Task: estimate the PET-OMat-S (machine-learned potential) result for a neutral vacant In site (Va_In) (site 2 of 2) in AlGaIn2As4 (space group No. 160) (32-atom simulation cell, with respect to the elemental phases).
Answer: ΔE_f 2.82 eV

Q: What does GGA-PBEsol give for a neutral vacant Te site (Va_Te) in Zn2SeTe (space group No. 115) (32-atom simulation cell, with respect to the elemental phases)?
A: The ΔE_f is 2.84 eV.

Task: estimate the GGA-PBEsol result for a neutral vacant Sr site (Va_Sr) (9-fold site) in TiSrO3 (space group No. 194) (30-atom simulation cell, with respect to the elemental phases).
Answer: ΔE_f 9.09 eV

Task: estimate the PET-MAD-S 1.6 (machine-learned potential) result for a neutral N interstitial in InGaNAs (space group R3m) (under -1% of biaxial strain in the (0001) plane (on the ordered crystal's own axes), 28-atom cell, from the pure elements).
Answer: ΔE_f 2.70 eV